Q: What does PBEsol give for interstitial O at the metastable form of the coincidence interface of tetragonal MoSi2(110) with O-terminated α-quartz SiO2(0001) (one solute atom per 1.59 nm², matched at 9:7 surface cells, rotated by 19°, SiO2 strained by 4.4% and 4%) (remark: the same calculation in r2SCAN missed its lab check; an idealized interface, with no sites tried inside the SiO2; the partner has distorted; the clean interface may be only metastable; on the faces it's nearly two separate defects; the conductor would break within itself first; the fracture surfaces are metastable; the bare oxygen-rich face may have a lower form)?
A: The Rice-Wang change in work of separation per solute atom, solute on the MoSi2 fracture surface (negative if embrittling) is 0.35 eV.

Q: What does PBEsol on HSE06 geometries give for the Cu_Zn–Mg_Zn pair in wurtzite ZnO (charge 0, spin 1/2, about C1 symmetry)?
A: The total spin-up minus spin-down population of the Cu atoms is 0.59 electrons, the total spin-up minus spin-down population of the Mg atoms is 0.00 electrons, the total spin-up minus spin-down population of the O atoms is 0.37 electrons and the total spin-up minus spin-down population of the Zn atoms is 0.05 electrons.

Task: estimate the HSE06 on r²SCAN geometries result for an O atom (neighbours Zn at 2.03 Å (which has 5 O), In at 2.05 Å (4 O), In at 2.11 Å (4 O); 2.75 Å from the defect) at an O vacancy holding two H (charge 0; as two H on metals; the missing O was bonded to 4 In; nearest metals In at 2.1 Å, In at 2.2 Å, In at 2.3 Å, In at 2.4 Å and Ga at 3.2 Å) in amorphous 4:1:1 indium-gallium-zinc oxide (remark: such values missed their lab check; a learned potential made the glass).
Answer: C_Q (e²qQ/h) of ¹⁷O 6.12 MHz and asymmetry parameter of the nuclear quadrupole interaction 0.33

Task: estimate the harmonic transition-state theory on rev-vdW-DF2 result for Co(CH2CHCH2)(CO)3(a) → Co(CO)3(a) + CH2CHCH2(a) on Si-terminated CoSi2(111) with 5.4 adsorbed CH3 per nm² (1.49 nm² cell) (remark: this method missed its lab check on clean surfaces' barriers; the barrier may be far too high, as the path may not begin at the reactant's lowest pose; the surface itself rearranges; a lower path may have been missed; may be too fast, as any rise to the separated fragments isn't counted).
Answer: log10 of the reactive sticking probability at 300 °C, assuming no blocking by the layer -7.8